AMSET (on r2SCAN's bands) gives Ba4In2Te2S5 (P4/mbm) a mobility of electrons in the photodiode of 2.0 cm²/(V s) and a mobility of holes in the photodiode of 7.5 cm²/(V s).
AMSET (on r2SCAN's bands) gives hexagonal YGaO3 (#185) a mobility of electrons in the photodiode of 146.8 cm²/(V s) and a mobility of holes in the photodiode of 8.3 cm²/(V s).
AMSET (on r2SCAN's bands) predicts that ZnSe has a mobility of electrons in the photodiode of 490.6 cm²/(V s) and a mobility of holes in the photodiode of 42.1 cm²/(V s).
AMSET (on HSE06's bands) predicts that chalcopyrite-type CuPN2 has a mobility of electrons in the photodiode of 743.7 cm²/(V s) and a mobility of holes in the photodiode of 39.0 cm²/(V s).
AMSET (on r2SCAN's bands) gives SbAsS3 (#62) a mobility of electrons in the photodiode of 49.8 cm²/(V s) and a mobility of holes in the photodiode of 11.8 cm²/(V s).
AMSET (on r2SCAN's bands) gives SrGa2Se4 (#66) a mobility of electrons in the photodiode of 56.6 cm²/(V s) and a mobility of holes in the photodiode of 12.5 cm²/(V s).
AMSET (on r2SCAN's bands) predicts that Ba2YAg5S6 (C2/m) has a mobility of electrons in the photodiode of 24.7 cm²/(V s) and a mobility of holes in the photodiode of 9.4 cm²/(V s).
AMSET (on r2SCAN's bands) predicts that SrGeO3 (#2) has a mobility of electrons in the photodiode of 32.2 cm²/(V s) and a mobility of holes in the photodiode of 0.4 cm²/(V s).
AMSET (on HSE06's bands) gives KLiS (#129) a mobility of electrons in the photodiode of 41.0 cm²/(V s) and a mobility of holes in the photodiode of 4.8 cm²/(V s).
AMSET (on r2SCAN's bands) predicts that Ba2MgO3 (#15) has a mobility of electrons in the photodiode of 5.7 cm²/(V s) and a mobility of holes in the photodiode of 1.7 cm²/(V s).
AMSET (on HSE06's bands) predicts that InGeTe3 (#148) (wavelength: 980, thickness: 1500, diameter: 20, bias: 2, gap: HSE06, bands: hse06) has a mobility of electrons in the photodiode of 304.5 cm²/(V s) and a mobility of holes in the photodiode of 203.1 cm²/(V s).
AMSET (on HSE06's bands) predicts that PtTeBr2 (P-1) has a mobility of electrons in the photodiode of 36.9 cm²/(V s) and a mobility of holes in the photodiode of 11.4 cm²/(V s).
AMSET (on HSE06's bands) gives chalcopyrite MgSiAs2 (#122) a mobility of electrons in the photodiode of 404.5 cm²/(V s) and a mobility of holes in the photodiode of 345.6 cm²/(V s).
AMSET (on r2SCAN's bands) predicts that Ba6BiP3 (#31) (wavelength: 355, thickness: 2000, diameter: 50, bias: 3, gap: HSE06, bands: semilocal) has a mobility of electrons in the photodiode of 45.3 cm²/(V s) and a mobility of holes in the photodiode of 0.5 cm²/(V s).
AMSET (on r2SCAN's bands) gives calcite-type GaBO3 a mobility of electrons in the photodiode of 51.2 cm²/(V s) and a mobility of holes in the photodiode of 5.0 cm²/(V s).
AMSET (on r2SCAN's bands) gives CaGeO3 wollastonite a mobility of electrons in the photodiode of 51.2 cm²/(V s) and a mobility of holes in the photodiode of 1.3 cm²/(V s).
AMSET (on r2SCAN's bands) predicts that BaCuSF (P4/nmm) has a mobility of electrons in the photodiode of 27.2 cm²/(V s) and a mobility of holes in the photodiode of 4.6 cm²/(V s).
AMSET (on r2SCAN's bands) gives CsNbCl6 (C2/c) (wavelength: 330, thickness: 2000, diameter: 50, bias: 3, gap: HSE06, bands: semilocal) a mobility of electrons in the photodiode of 0.6 cm²/(V s) and a mobility of holes in the photodiode of 0.3 cm²/(V s).
AMSET (on r2SCAN's bands) predicts that Pb2MgUO6 (#14) has a mobility of electrons in the photodiode of 0.4 cm²/(V s) and a mobility of holes in the photodiode of 12.1 cm²/(V s).
AMSET (on r2SCAN's bands) predicts that Ag2InGaTe2Se2 (#5) has a mobility of electrons in the photodiode of 1136.9 cm²/(V s) and a mobility of holes in the photodiode of 56.6 cm²/(V s).
AMSET (on HSE06's bands) gives RbAuS (#63) a mobility of electrons in the photodiode of 17.0 cm²/(V s) and a mobility of holes in the photodiode of 5.3 cm²/(V s).
AMSET (on r2SCAN's bands) predicts that In2SeS2 (#109) has a mobility of electrons in the photodiode of 70.8 cm²/(V s) and a mobility of holes in the photodiode of 2.7 cm²/(V s).
AMSET (on r2SCAN's bands) gives InTeCl (#14) a mobility of electrons in the photodiode of 4.2 cm²/(V s) and a mobility of holes in the photodiode of 7.5 cm²/(V s).
AMSET (on r2SCAN's bands) gives HfS2 (#164) (wavelength: 193, thickness: 2000, diameter: 80, bias: 5, gap: HSE06, bands: semilocal) a mobility of electrons in the photodiode of 24.5 cm²/(V s) and a mobility of holes in the photodiode of 20.6 cm²/(V s).